First-principles data

The Al_Si defect in Rh2Si (Pnma, orthorhombic) (substituted fraction x = 1/8) was studied in SG4, where its electronic DOS in a window of about ±0.4 eV centered on the Fermi energy equals 0.673 states/eV per atom.